Calculated properties

Si(100)-(2×1), with one Cl on each dimer atom, etch step (*Si)2(*SiCl)Si• + SF6(g) → (*Si)2(*SiCl)SiF + SF5(g) (the dangling bond taking F from SF6), 1.18 nm² cell by HSE06-D3(BJ)//r2SCAN+rVV10 (remark: its k-points omit Γ, so the gap may be too wide) => E_LUMO of the reacted slab (E_vac = 0, any gas product removed) -4.66 eV